| Crystal | Space group | Case | Method | Remark | Result |
|---|---|---|---|---|---|
| MgLaSn | P63/mmc | In substituting for Mg, 1 in 12 | r²SCAN+SOC | - | density of states within about 0.4 eV of the Fermi level 0.509 states/eV per atom |
| SrCa6Mg2 | P4/mmm, tetragonal | point defect La_Ca (site 2 of 3), 1 in 24 | r²SCAN+SOC | - | density of states within about 0.4 eV of the Fermi level 1.059 states/eV per atom |
| ZrTi3CrC5 | R3m, rhombohedral | neutral point defect V_C (site 1 of 5), 40-atom cell | SOGGA | doubtful: the cells may differ in a second way, such as a distortion that only some of them made, so their differences needn't come from the stated change | density of states within about 0.4 eV of the Fermi level 0.358 states/eV per atom |
| ScYAsBi | R3m, rhombohedral | - | PBEsol | - | volume 24.8 Å³/atom |